Simulation summary

## amorphous ternary oxide containing gallium and zinc in a mole ratio of 2 to 1, Ga atom (bonded to 4 O; 3.39 Å from the defect) at an O vacancy (charge +2; the missing O was bonded to 2 Ga and 1 Zn; nearest metals Ga at 1.9 Å, Ga at 2.1 Å, Zn at 2.5 Å, Ga at 3.4 Å and Ga at 3.5 Å)
HSE06 on r²SCAN geometries results
remark: such values missed their lab check; a learned potential made the glass
⁷¹Ga QCC (C_Q): 26.1 MHz

## single Ir interstitial in densified amorphous SiO2, 0 charge state, average over supercells
r2SCAN results
remark: the glass is a bond-switching model
QTAIM charge of Ir at the start of migration: -0.10 e
total spin magnetic moment at the initial NEB endpoint: 1 μB
dNN(Ir) in the initial state of migration: 1.93 Å
glass strain energy at the initial minimum of the migration path: 5.36 eV

## transition state of the gas-phase abstraction Cu(Me-amd) + H → Cu(CH3NC(CH3)NCH2) + H2, doublet path; Me-amd: N,N'-dimethylacetamidinate
ωB97X-D3(BJ) results
length of the C-H bond being cleaved: 1.58 Å
Mayer bond order (MBO) of the C–H bond being broken: 0.32
d(H–H) of the forming bond: 1.08 Å
Mayer bond order of the nascent H–H bond: 0.32

## amorphous Ga-Zn oxide (Ga:Zn = 5:1), O atom (bonded to 2 Ga and 1 Zn; 3.88 Å from the defect) at interstitial H (charge -1; as a hydroxyl; nearest metals Ga at 2.3 Å, Ga at 2.4 Å, Ga at 2.6 Å, Zn at 2.7 Å and Ga at 3.1 Å)
HSE06 on r²SCAN geometries results
remark: such values missed their lab check; a learned potential made the glass; metals trap two of the electrons
C_Q(¹⁷O): 6.00 MHz

## amorphous ternary oxide containing indium and zinc in a mole ratio of 1 to 2, O atom (bonded to 2 In and 2 Zn; 3.83 Å from the defect) at interstitial H (charge +1; as a hydroxyl; nearest metals In at 2.5 Å, In at 2.5 Å, In at 2.6 Å, In at 2.7 Å and In at 3.5 Å)
LAK on r²SCAN geometries results
remark: such values missed their lab check; a learned potential made the glass; includes a lasting rearrangement of the glass; the sign means little, as η is near 1
C_Q(¹⁷O): 2.64 MHz

## ordered ZnSe$_{0.25}$S$_{0.75}$ (P$\bar{4}$3m, cubic), boron incorporated on the zinc sublattice, ordered alloy
DD-RSH-CAM results
remark: this method missed its lab check
(+/-) defect level above the top of the valence band: 3.54 eV
(+/-) defect level below the bottom of the conduction band: 0.17 eV

## N,N'-dimethylacetamidinate detachment from adsorbed Zn(Me-amd)(C2H5) on nickel (111), leaving Zn(C2H5)* and Me-amd*, Me-amd: N,N'-dimethylacetamidinate
harmonic transition-state theory on rev-vdW-DF2 results
remark: this method missed its lab check on barriers; no saddle was found on the path
lg(k_rev/s⁻¹) at 300 °C, site-normalised, unit coverages: 9.1
common logarithm of the reaction probability per molecule striking the surface from the gas at 300 °C: 0.0

## a bilayer of HfSSe (Se-Hf-S from the bottom) on HfS2 with its upper layer shifted 5/6 of the cell's long diagonal from AbC CbA stacking, sites lettered from the bottom, anions in capitals, strained to a common lattice, AbC AcB is at 1/3
r²SCAN+rVV10 results
remark: not checked against measurements
relative energy ΔE (reference: AbC AcB stacking): 39.69 meV per unit cell
interlayer separation measured between the facing planes of atoms: 3.442 Å
electrostatic potential of the top vacuum region relative to the bottom one: 37.4 mV